DFT results

## CeS3Tl2 in C2/m, No. 12
r²SCAN+rVV10 results
shear modulus: 17.0 GPa
elastic modulus (E): 44.8 GPa
Poisson ratio: 0.32
density: 6.50 g cm⁻³
K: 40.3 GPa
universal anisotropy factor A_U: 1.5

## AlMo4S8 in R3m
r²SCAN shifted to the HSE06 gap results
theoretical offset of the absorption onset above the band gap: 0.11 eV
optical absorption edge at 10 μm⁻¹ (direct transitions only): 1.35 eV
absorption coefficient at 589 nm from direct transitions: 9.5 per μm
limiting efficiency of a 0.5-micrometre-thick solar cell based on the direct absorption spectrum: 21.3 %

## Au5Sb in Cmmm, No. 65
DFT (r2SCAN) results
number of 5d electrons per gold atom in filled states: 9.7
occupied Au 5d band center relative to the Fermi level: -4.40 eV
number of 5s electrons per antimony atom in filled states: 1.9
occupied Sb 5s band center relative to the Fermi level: -9.33 eV
number of 5p electrons per antimony atom in filled states: 3.4
occupied Sb 5p band center relative to the Fermi level: -4.28 eV

## Ag5CaSn2 in Immm, No. 71
DFT (r2SCAN) results
imaginary part of the interband dielectric function at 3 eV: 9.4
imaginary part of the interband dielectric function at 5 eV: 4.9